DFT results

- amorphous HfO2 with 6.7 OH per nm², reaction O-H* + HfCl4 → O-HfCl3* + HCl at a full inhibitor layer of phenylphosphonic acid (bound by PhPO3H2 + OH* → PC6H5O3* + H* + H2O; 3.3 per nm²), less one molecule per cell,, 1.19 nm² cell: r²SCAN+rVV10 (remark: not checked against measurements; one patch of a glass that a learned potential made) reaction energy from the separated reactants to the separated products -0.65 eV
- bare TiN(100) surface, reaction RuO4 → RuO3* + O* at a full inhibitor layer of 1-hexyne (bound by BuCCH → C6H9* + ½ H2; 5.6 per nm²), 1.78 nm² cell: optB88-vdW//r²SCAN+rVV10 (remark: not checked against measurements; a surface atom is drawn up, over an unknown barrier; other bonds change too; the inhibitors move aside, over an unknown barrier) reaction energy to the adsorbed products, relative to the separated reactants -5.50 eV